DFT results

| Crystal | Case | Functional | Remark | Initial-state O 1s binding-energy shift (relative to its element's mean in the defect-free film) [eV] | Initial-state O 1s binding-energy shift (relative to the same atom without the defect) [eV] |
|---|---|---|---|---|---|
| a-InGaZnO4 obtained at a quenching rate of 3 K ps⁻¹ | O atom (bonded to 3 In and 1 Ga; to 3 In without the defect; 3.46 Å from the defect) at an O vacancy (charge 0; the missing O was bonded to 1 In, 1 Ga and 2 Zn; nearest metals In at 1.5 Å, Ga at 1.8 Å, Zn at 2.2 Å, Zn at 2.7 Å and Ga at 3.5 Å) | DFT (r2SCAN) | not checked against measurements; a learned potential made the glass; includes a lasting rearrangement of the glass; with the core hole its sign may differ | -0.26 | 0.30 |